Calculated properties

Formula & Symmetry & System & Theory & Remark & Result \\
\hline
InGaZnO4 in a low-density amorphous state at 5.24 g/cm³ & - & O atom (bonded to 1 In, 1 Ga and 1 Zn; to 1 In, 1 Ga and 2 Zn without the defect; 2.80 Å from the defect) at an O vacancy holding two H (charge 0; as two H on metals; the missing O was bonded to 2 Ga and 2 Zn; nearest metals Ga at 1.8 Å, Zn at 2.1 Å, Ga at 2.7 Å, Zn at 2.7 Å and Zn at 3.6 Å) & LAK on r2SCAN geometries & such values missed their lab check; a learned potential made the glass; includes a lasting rearrangement of the glass & ¹⁷O quadrupole coupling constant (C_Q) 4.53 MHz \\
hydroxylated m-ZrO2(-111) with 4.5 bridging OH/nm² & - & reaction O-H* + MoCl5 → O-MoCl4* + HCl at a full inhibitor layer of (dimethylamino)trimethylsilane (bound by SiMe3(NMe2) + H* → SiC3H9* + C2H7N; 3.0 per nm²), 1.33 nm² cell & HSE06-D3(BJ)//r2SCAN+rVV10 & not checked against measurements; a surface atom is drawn up, over an unknown barrier; other bonds change too & reaction energy between isolated reactants and isolated products -0.63 eV \\
Mo at the symmetric Σ9 (221)[1-10] tilt GB in Cu (fcc) & - & substituting for Cu, 2.61 solute atoms per nm² & PBEsol + Landauer transport & the same calculation in r2SCAN missed its lab check on pure metals' clean boundaries; what a magnetic solute adds depends strongly on the functional; the functionals differ on the solute's moment; may not be converged; its magnetic state is unsure & spin-up resistance-area product 2.01 fΩ m²; RA_↓ 2.01 fΩ m² \\
ZrGa & I4_1/amd & r2SCAN structure & r2SCAN + Boltzmann transport with a constant mean free path & this method missed its lab check; the mean Hall coefficient's sign depends on the scattering that is assumed; the bands' parts of the mean Hall coefficient nearly cancel, so unequal scattering could change even its sign; so anisotropic that a polycrystal's value can lie far from the mean & 295 K ordinary Hall coeff. (low field, B along a, − for electrons, + for holes) -0.198 ×10⁻¹⁰ m³/C; ordinary Hall resistivity per unit field ρH/B at 295 K for weak B along c (negative for electron-like conduction) 0.195 ×10⁻¹⁰ m³/C; ordinary Hall coefficient R0 in the weak-field limit at 295 K, averaged over directions (negative for electron-like carriers) -0.067 ×10⁻¹⁰ m³/C \\
CH_S substitutional complex in monolayer 1T-HfS2 without substrate & - & - & r2SCAN+rVV10 with spin–orbit coupling & depends on the cell's size; one charge is never the lowest in HSE06 (negative U); such values missed their lab check & charge-state transition level (-1/0) referenced to the VBM 0.24 eV; charge-state transition level (-1/0) under the CBM 1.33 eV; vacuum-aligned ε(0/-1) -6.41 eV \\
bare Rh(111) & - & Cl atom (bonded to Si, and to Rh of the surface) of intact adsorbed SiMe3Cl, coverage 1.01 per nm² & PBEsol ΔSCF on r2SCAN+rVV10 geometries & not checked against measurements; at best metastable, as a reacted form is lower & core-level Cl 2p3/2 binding-energy shift (relative to Cl bonded to Si in gaseous SiMe3Cl, after adding the adsorbate-free surface's work function) -0.55 eV \\
Ni3Sn & P6_3/mmc & (11-20) top surface, current along [0001], single crystal with fully diffuse surfaces & r2SCAN + a Boltzmann size-effect model & not checked against measurements; its bulk resistivity comes from a calculation that missed its lab check & ρ(295 K) of a square wire, w = h = 5 nm 17.8 μΩ cm; ρ(295 K) of a square wire, w = h = 10 nm 12.4 μΩ cm; ρ(295 K) of a square wire, w = h = 20 nm 9.63 μΩ cm \\
substitutional N on the O site in amorphous In-Zn-O (In:Zn = 1:3) & - & charge -1, as a nitride ion, with N bonded to Zn at 1.90 Å, Zn at 1.92 Å, Zn at 1.93 Å, In at 2.09 Å & r2SCAN & a learned potential made the glass; in a larger cell the conduction band may take its electrons & highest local vibrational mode frequency of the defect (harmonic, frozen host) 651 1/cm; net Bader charge of that nitrogen atom -1.53 e \\
OH-terminated amorphous HfO2 (6.7 OH nm⁻²) & - & reaction [CHO2]* + HfCp(NMe2)3 → NMe2* + [CHO2]Hf(C5H5)(NMe2)2* (HfCp(NMe2)3 = (cyclopentadienyl)tris(dimethylamido)hafnium) at a full inhibitor layer of HCOOH (bound by HCOOH + OH* → CHO2* + H2O; 6.7 per nm²), less one molecule per cell,, 1.19 nm² cell, gas at 10 Pa & transition-state theory on ωB97M-V//r2SCAN+rVV10 & not checked against measurements; from a constrained structure, not a true saddle; one patch of a glass that a learned potential made; the top may be a constrained point on the way into the layer; with estimated vibrations & activation energy for reaction out of the adsorbed state from the Arrhenius equation at 250 °C 0.56 eV; log10 of the first-order rate constant for reaction of the adsorbed species, in s⁻¹, at 250 °C 2.7; log10 of the backward rate constant (s⁻¹) at 250 °C 5.1; log10 of the site-normalised forward rate (s⁻¹) at 250 °C, reverse step neglected -2.0 \\
trimethyl(pyrrolidino)silane adsorbed on α-cristobalite SiO2(101) with 4.9 single silanols per nm² & - & coverage 0.61 per nm², intact & r2SCAN+rVV10 & - & shortest H···N hydrogen-bond distance (surface O-H donor) 1.52 Å; largest adsorption-induced change in Si-N bond length 0.047 Å; largest adsorption-induced change in C-N bond length 0.025 Å; largest adsorption-induced change in Si-C bond length -0.011 Å \\
reduction [Sn(OH)5(H2O)]⁻ + 2 H⁺ + 2 e⁻ → [Sn(OH)3]⁻ + 3 H2O in aqueous solution & - & - & ωB97M-V/C-PCM//B3LYP-D4 with no outer waters & the same calculation in ωB97M-V/SMD missed its lab check & E°_red (vs. SHE) 0.24 V \\
(0001) face of ruthenium with 25% of its hcp hollows filled by oxygen in a 2×2 superstructure & - & surface Ru atom (bonded to 9 Ru, and to S of the adsorbate; 1.2 Å below the adsorbate-free surface's top heavy atom) beside intact adsorbed thiophene, coverage 0.99 per nm² & r2SCAN on r2SCAN+rVV10 geometries & partly dissociated, with a bond stretched by over 18%; a bond of the surface opens & ground-state QTAIM charge of Ru 0.08 e; Bader charge of Ru with the core hole (hole charge included) -0.24 e \\
free-standing (001) slab of tetragonal (P42/nmc) Hf0.5Zr0.5O2 with 2 cation layers & - & indexed on a 3.6 × 3.6 × 5.2 Å cell, Hf and Zr in alternate planes, in-plane lattice relaxed, with areas as cut, bare, held to its symmetry & one-shot HSE06 on r2SCAN+rVV10 orbitals and geometries & not checked against measurements; keeps its phase only while its symmetry is held & specific surface energy (mean of both faces) 0.59 J/m²; energy above the bulk monoclinic (P21/c) polymorph 594.0 meV per cation \\
Sc at the Σ3 (112)[1-10] symmetric tilt grain boundary in bcc Mo & - & most stable site, one solute atom per 0.73 nm² & r2SCAN & - & closest Sc-Mo separation at the solute atom 2.79 Å; net atomic charge of the Sc solute (Bader) 1.38 e; site volume of the Sc solute from Voronoi tessellation 16.9 Å3 \\
TiO2 in the rutile structure with La on 1 of the Ti sites and Li on 1 of the interstitial sites in 8 formula units & - & lowest arrangement found, stress-free, space group P1, the ideal rutile cell's axes a ≤ b, single domain at 0 K and fixed strain & r2SCAN+rVV10 with PBEsol's Born charges and ε∞ & this method missed its lab check; the rutile cell is partly reconstructed; the cell is polar, so this may be a frozen ferroelectric's response; undoped rutile TiO2 comes out much too soft & average static permittivity ⟨εs⟩ 36.9; total (electronic + ionic) dielectric constant along a 26.9; zero-frequency dielectric constant for E ∥ b 28.9; static permittivity εc 54.7 \\
gas-phase reaction Al(CH3)3 + Si(OH)(OSiH3)3 → Al(OSi(OSiH3)3)(CH3)2 + CH4 & - & second reactant: a molecular model of a lone silanol; surface modeled: silica & transition-state theory with Eckart tunneling on r2SCAN-D4//ωB97X-D3(BJ) & not checked against measurements; overstated, as the saddle lies below the reactants & log10 of the high-pressure-limit rate constant (cm³ molecule⁻¹ s⁻¹) at 100 °C -10.9; log10 of the high-pressure-limit rate constant (cm³ molecule⁻¹ s⁻¹) at 200 °C -12.0; log10 of the high-pressure-limit rate constant (cm³ molecule⁻¹ s⁻¹) at 300 °C -12.7; log10 of the high-pressure-limit rate constant (cm³ molecule⁻¹ s⁻¹) at 400 °C -13.2 \\
Al & Fm-3m & interstitial N at the intrinsic stacking fault on (111) & r2SCAN (VASP) & - & QTAIM charge of N at the energetically most favorable site in the fault -2.5 e; d_min(N–Al) at the minimum-energy site in the fault 1.855 Å; Bader charge on N in the bulk-like region far from the fault -2.5 e; smallest nitrogen–aluminum separation well away from the fault 1.852 Å; relaxation volume Ω_rel in the bulk-like region distant from the fault 11.6 Å3 \\
PO* on Al-terminated RuAl(100) & - & - & r2SCAN+rVV10//rev-vdW-DF2 & the same calculation in rev-vdW-DF2 missed its lab check & energy of formation from H2O(g), PH3(g) and H2(g) -1.46 eV \\
alpha-Al2O3 & - & H-H pair (H_i–H_i), charge -1, spin 1/2, about C1 symmetry, nucleus: O with 4 Al at 1.86 to 1.99 Å and 1 H at 2.02 Å, 2.02 Å from the atom with the most spin & DD-PBE0 on HSE06 geometries & this charge is never the stable one & ¹⁷O isotropic hyperfine coupling constant -40.6 MHz; anisotropic part b of the ¹⁷O hyperfine interaction (A∥ = a_iso + 2b) -9.46 MHz; ¹⁷O CQ 2.26 MHz; integrated spin magnetization in the atom's Voronoi volume 0.051 electrons \\
planar-constrained hexagonal h-GaN with 33.3% of the cations replaced by In & - & stress-free, one quasi-random Ga32In16N48 cell & r2SCAN+rVV10 & not checked against measurements & a-axis lattice constant 3.438 Å; c-axis length 4.826 Å \\
nitrogen-on-oxygen substitutional defect in amorphous indium-gallium-zinc oxide (In:Ga:Zn molar ratio of 3:1:1) & - & at an O site originally bonded to Zn at 1.91 Å, Zn at 1.94 Å, In at 2.10 Å, Fermi level at the conduction band minimum, against ½N2 and ½O2 & DD-PBE0 & a learned potential made the glass; not checked against measurements, and a related check on crystals missed; one site in one model; may include the glass's own relaxation; includes a lasting rearrangement of the glass & ΔEf (charge +1) 5.78 eV \\
TiO2 with an amorphous structure & - & reaction Ti-O + H2 → Ti-H + H-O of one molecule with one Ti-O bond, at one 1.87 Å bond picked for a low transition state, with the attacked Ti bonded to 5 O, and the leaving O to 3 Ti at angles of 101° and 124° to the bond & rev-vdW-DF2 on r2SCAN+rVV10 geometries & barely checked against measurements; a learned potential made the glass; other bonds change too; probably about 0.2 eV too low, to judge by coupled cluster on molecules; the search is unsure in glasses with a metal; reducing the cations instead may be far more favourable; includes the molecule's move from another atom, where it may react more easily; the attacked bond doesn't fully break & reaction barrier measured from the molecule's most stable state beside the bond 0.43 eV \\
wurtzite BeO & - & C at the O position (C_O) & HSE06 & the host's gap may be too narrow & charge-state transition level (-2/-1) referenced to the VBM 4.96 eV; charge-state transition level (-2/-1) under the CBM 4.61 eV \\
gaseous TiCl(OEt) & - & name: chloro(ethoxo)titanium & B2GP-PLYP-D3(BJ)//ωB97X-D3(BJ) & the singlet is spin-contaminated, so the true gap is probably about twice this & singlet–triplet electronic energy gap (ES − ET) 0.42 eV \\